Computed values

β-Si3N4 (0001) with surface densities of 6.0 nm⁻² for NH2 and 6.0 nm⁻² for NH, surface N atom (bonded to 2 H and Si, and to Ti of the adsorbate; donating an H bond to N; 0.1 Å above the adsorbate-free surface's top heavy atom) beside intact adsorbed Ti(OiPr)4, coverage 0.67 per nm²; HSE06 ΔSCF on r²SCAN+rVV10 geometries (remark: its lab check passed, but had no case like this); binding energy E_b of the nitrogen 1s level with respect to the vacuum level of the surface without adsorbates (calibrated to one measured line) 402.31 eV; N 1s core-level shift with respect to the substrate line 1.88 eV
(2×1)-reconstructed Si(100) surface with each dimer atom capped by one H, N atom (in N2, which has no bond to the surface; bonded to N; one of 2 alike) of reacted N2O (split into N2 (with no bond to the surface) and O (on Si)), coverage 0.85 per nm²; r²SCAN ΔSCF on r²SCAN+rVV10 geometries (remark: other products may be lower; less sure, as electrons probably drifted into a level that the hole pulls down; a charge-transfer final state, so the main line may lie higher); binding energy E_b of the nitrogen 1s level with respect to the vacuum level of the surface without adsorbates (calibrated to one measured line) 405.94 eV
bare AlN (10-10) substrate, surface N atom (bonded to 3 Al, and to Mo of the adsorbate; 0.1 Å above the adsorbate-free surface's top heavy atom) beside reacted MoO2Cl2 (split into ClMoO2 (on Al and N) and Cl (on Al)), coverage 1.08 per nm²; PBEsol ΔSCF on r²SCAN+rVV10 geometries (remark: its lab check passed, but had no case like this; other products may be lower); binding energy E_b of the nitrogen 1s level with respect to the vacuum level of the surface without adsorbates (calibrated to one measured line) 401.34 eV; N 1s core-level shift with respect to the substrate line -0.01 eV
(111) surface of TiN with a full oxygen overlayer where the next nitrogen layer would lie and hydrogen on every third oxygen atom; PBEsol ΔSCF on r²SCAN+rVV10 geometries (remark: its lab check passed, but had no case like this; an idealized termination); BE(N 1s, bulk interior) rel. to E_F, calibrated to one expt. line 397.43 eV
clean CoSi2(111) surface with Si–Co–Si trilayer termination, N atom (in C2H6N; bonded to 2 C, and to Si of the surface) of reacted Sn(NMe2)4 (split into C6H18N3Sn (on Co and Si) and C2H6N (on Si)), coverage 0.91 per nm²; PBEsol ΔSCF on r²SCAN+rVV10 geometries (remark: its lab check passed, but had no case like this; other products may be lower); N 1s binding energy (referenced to the Fermi level, calibrated to one measured line) 398.13 eV
bare RuAl(110), N atom (bonded to 2 C and Al) of intact adsorbed Al(NMe2)3, coverage 1.00 per nm²; r²SCAN ΔSCF on r²SCAN+rVV10 geometries (remark: its lab check passed, but had no case like this); N 1s binding energy (referenced to the Fermi level, calibrated to one measured line) 398.02 eV
hydroxyl-covered monoclinic HfO2(-111) with OH densities of 2.3 nm⁻² (terminal) and 2.3 nm⁻² (bridging), N atom (bonded to 2 C) of intact adsorbed 1,2,4-triazole, coverage 0.76 per nm²; PBEsol ΔSCF on r²SCAN+rVV10 geometries (remark: its lab check passed, but had no case like this); binding energy E_b of the nitrogen 1s level with respect to the vacuum level of the surface without adsorbates (calibrated to one measured line) 404.41 eV
Mo(110) with one threefold-site O atom per two top-layer Mo atoms (2×1 periodicity), N atom (in H3N2; bonded to H and N, and to 2 Mo of the surface) of the adsorbed product of the step N2H4 → NHNH2* + H* (N2H4 dissociates at a bond to H), coverage 0.89 per nm²; PBEsol ΔSCF on r²SCAN+rVV10 geometries (remark: the product may have lower forms); N 1s binding energy (referenced to the Fermi level, calibrated to one measured line) 399.39 eV
gaseous hexamethyldisilazane (SiMe3(NHSiMe3)), N atom (bonded to H and 2 Si), isolated molecule; HSE06 ΔSCF on r²SCAN+rVV10 geometries; N 1s CEBE (vs. vacuum, calibrated to one measured line) 403.12 eV; N 1s BE shift from N with 3 bonded H neighbors in NH3 vapor -2.40 eV
bare GaN (10-10) substrate, surface N atom (bonded to 3 Ga, and to Si of the adsorbate; 0.2 Å above the adsorbate-free surface's top heavy atom) beside the adsorbed product of the step SiMe3(NMe2) → SiMe3* + NMe2*, coverage 1.01 per nm²; PBEsol ΔSCF on r²SCAN+rVV10 geometries (remark: its lab check passed, but had no case like this; the product may have lower forms); binding energy E_b of the nitrogen 1s level with respect to the vacuum level of the surface without adsorbates (calibrated to one measured line) 402.37 eV; N 1s core-level shift with respect to the substrate line 0.29 eV
gaseous tris(dimethylamido)(methyl)tin (SnMe(NMe2)3), N atom (bonded to 2 C and Sn; one of 3 alike), isolated molecule; r²SCAN ΔSCF on r²SCAN+rVV10 geometries; N 1s CEBE (vs. vacuum, calibrated to one measured line) 403.24 eV; N 1s BE shift from N with 3 bonded H neighbors in NH3 vapor -2.28 eV; initial-state part of BE(N 1s) − BE(1s of N bonded to 3 H in NH3 gas) -0.05 eV; final-state contribution to the N 1s core-level shift relative to N bonded to 3 H in gas-phase NH3 -2.23 eV
gaseous imidazole, N atom (bonded to 2 C), isolated molecule; RPBE ΔSCF on r²SCAN+rVV10 geometries; N 1s CEBE (vs. vacuum, calibrated to one measured line) 404.25 eV; N 1s BE shift from N with 3 bonded H neighbors in NH3 vapor -1.27 eV
clean α-Al2O3(0001) surface, N atom (in C8H24N4Ta; bonded to 2 C and Ta; one of 2 alike) of reacted Ta(NMe2)5 (split into C8H24N4Ta (on Al and O) and C2H6N (on Al)), coverage 0.73 per nm²; PBEsol ΔSCF on r²SCAN+rVV10 geometries (remark: its lab check passed, but had no case like this; other products may be lower); binding energy E_b of the nitrogen 1s level with respect to the vacuum level of the surface without adsorbates (calibrated to one measured line) 404.04 eV
OH-covered 4H-SiC (0001) face (one OH per topmost silicon atom), N atom (in C8H25HfN4; bonded to H, 2 C and Hf; donating 2 H bonds to O) of reacted Hf(NMe2)4 (turned into C8H25HfN4 (with H from the slab, on O)), coverage 1.02 per nm²; r²SCAN ΔSCF on r²SCAN+rVV10 geometries (remark: its lab check passed, but had no case like this; an idealized termination; other products may be lower); binding energy E_b of the nitrogen 1s level with respect to the vacuum level of the surface without adsorbates (calibrated to one measured line) 404.96 eV
(101) surface of α-cristobalite SiO2 bearing 2.4 trimethylsiloxy and 2.4 OH groups per square nanometer, N atom (in C2H6N; bonded to 2 C, and to Si of the surface) of reacted Sn(NMe2)4 (split into C4H12N2Sn (with no bond to the surface), C2H6N (on Si) and C3H9N (with CH3 from the slab, with no bond to the surface)), coverage 0.61 per nm²; r²SCAN ΔSCF on r²SCAN+rVV10 geometries (remark: its lab check passed, but had no case like this; one of several forms of this termination; other products may be lower); binding energy E_b of the nitrogen 1s level with respect to the vacuum level of the surface without adsorbates (calibrated to one measured line) 402.79 eV
gaseous pentakis(dimethylamido)niobium (Nb(NMe2)5), N atom (bonded to 2 C and Nb; N-C 1.44 to 1.45 Å, N-Nb 2.03 Å; one of 4 alike), isolated molecule; r²SCAN ΔSCF on r²SCAN+rVV10 geometries (remark: its lab check passed, but lacked some of these elements); N 1s CEBE (vs. vacuum, calibrated to one measured line) 402.63 eV; N 1s BE shift from N with 3 bonded H neighbors in NH3 vapor -2.89 eV; initial-state part of BE(N 1s) − BE(1s of N bonded to 3 H in NH3 gas) -0.32 eV; final-state contribution to the N 1s core-level shift relative to N bonded to 3 H in gas-phase NH3 -2.57 eV